[rev-vdW-DF2] arsenic triselenide (As2Se3) (R-3m): net moment = 0.00 μB/atom
[DFT-PBE] AcAuHg (P-6m2): net moment = 0.00 μB/atom
[DFT-r2SCAN] Pb2ZnTe3 (R3m): net moment = 0.00 μB/atom
[DFT-r2SCAN] Hf6Sn2B (P-62m): net moment = 0.00 μB/atom
[r2SCAN+rVV10] Cs2BaCdSb2 (Pmc21): net moment = 0.00 μB/atom
[r2SCAN+rVV10] CrNbN (P4/nmm): net moment = 0.00 μB/atom
[DFT-r2SCAN] Rb2K2BeAs2 (R-3m): net moment = 0.00 μB/atom
[DFT-HSE06] Ba2TiPoO6 (Fm-3m): net moment = 0.00 μB/atom
[DFT-PBEsol] LaAcPt2Si2 (P-6m2): net moment = 0.00 μB/atom
[r2SCAN+rVV10] barium bromide (BaBr2) (Amm2): net moment = 0.00 μB/atom
[DFT-r2SCAN] KCuTiS3 (Cmcm): net moment = 0.00 μB/atom
[r2SCAN+rVV10] Li3Sn2Cl7 (P1): net moment = 0.00 μB/atom
[DFT-HSE06] RbPSe2 (Imm2): net moment = 0.00 μB/atom
[DFT-r2SCAN] Rh2H3 (R3m) (remark: the magnetic order is undecided): net moment = 0.08 μB/atom
[r2SCAN+rVV10] Cs2AuSb (Cmcm): net moment = 0.00 μB/atom
[DFT-r2SCAN] La2Pd2Pb (P4/mbm): net moment = 0.00 μB/atom